Calculated properties

[r2SCAN] AgNb3S6 in P63/mcm: imaginary dielectric function ε_2 (interband only) at 3 eV = 13, imaginary dielectric function ε_2 (interband only) at 5 eV = 12
[r2SCAN] Hf3Zn3C in Fd-3m: unscreened free-electron (Drude) plasma energy = 1.93 eV, lowest plasmon excitation energy = 16.06 eV, LSPR quality factor −ε′/ε″ (λ = 633 nm) = 0.02, fraction of incident sunlight absorbed by an opaque specimen = 46 %, daylight transmittance of a 10 nm film = 26 %, mean interband ε″ (800–2500 nm) = 38